DFT results

r2SCAN meta-GGA predicts that monoclinic KCuMnSe3 (space group P21/m) has an energy of formation of -0.8 eV per atom. r²SCAN+D4 predicts that trigonal CdSb2 (space group P-3m1) has an energy of formation of 0.1 eV per atom. r²SCAN+U predicts that triclinic Na5Cu3HAs4O16 (space group P-1) has an energy of formation of -1.6 eV per atom. rev-vdW-DF2 gives trigonal Mg2Ga2TeS4 (space group P-3m1) an energy of formation of -0.9 eV per atom. r2SCAN meta-GGA gives hexagonal LuPdIn (space group P-62m) an energy of formation of -0.9 eV per atom. r²SCAN0 predicts that trigonal K2HfF6 (space group P-3m1) has an energy of formation of -3.8 eV per atom. Experiment gives ZnF2 (P42/mnm) a formation enthalpy of -764 kJ/mol (298 K). r2SCAN meta-GGA gives alpha-PbO2-type ZnF2 an energy of formation of -2.6 eV per atom. r2SCAN meta-GGA gives rhombohedral Zr3TaC2N2 (space group R-3m) an energy of formation of -1.4 eV per atom. r²SCAN+rVV10 predicts that rhombohedral CdGaAsS (space group R3m) has an energy of formation of -0.6 eV per atom. r²SCAN+rVV10 predicts that hexagonal AlSe (space group P-6m2) has an energy of formation of -0.8 eV per atom. r2SCAN meta-GGA gives orthorhombic Sr2CeO4 (space group Pbam) an energy of formation of -3.3 eV per atom. r²SCAN+D4 predicts that monoclinic TiTaSe4 (space group P2/m) has an energy of formation of -1.1 eV per atom. r2SCAN meta-GGA gives tetragonal CaPdBN (space group P4/nmm) an energy of formation of -1.0 eV per atom. r²SCANh gives wolframite-type ScTaO4 (space group P2/c) an energy of formation of -3.5 eV per atom. r²SCAN+U gives cubic LiCu4FeO8 (space group F-43m) an energy of formation of -1.0 eV per atom. r2SCAN meta-GGA gives Pd4Ag3 (space group R-3m) an energy of formation of -0.1 eV per atom.